DFT results

## caesium silver bismuth chloride double perovskite
r²SCAN and r²SCAN+rVV10 results
electronic permittivity: 3.88
ionic permittivity: 6.21
refractive index: 1.97
birefringence: 0.000
reflectance below the gap: 0.107
electronic polarisability: 36.0 Å³ per formula unit

## enargite-type copper selenophosphate, electron carriers
HSE06 + spin-orbit coupling results
Seebeck coefficient at 600 K (doping 1e+18 per cm³): -559 μV/K
Seebeck coefficient at 600 K (doping 1e+19 per cm³): -366 μV/K
Seebeck coefficient at 600 K (doping 1e+20 per cm³): -199 μV/K
Seebeck coefficient at 600 K (doping 1e+21 per cm³): -86 μV/K

## C<sub>8</sub>H<sub>4</sub>CuN<sub>4</sub>NiS<sub>4</sub> (space group P4<sub>2</sub>/mmc)
r²SCAN+rVV10 results
highest phonon frequency: 3227 cm-1
mean phonon frequency: 818 cm-1
Debye temperature of the mean phonon frequency: 1569 K
widest phonon gap: 1641 cm-1
zero point energy: 152.1 meV/atom
isochoric specific heat at 298 K: 0.675 J/(g K)

## Ba<sub>2</sub>Te<sub>3</sub> (space group P-1)
r²SCAN+rVV10 results
isochoric specific heat at 298 K: 0.187 J/(g K)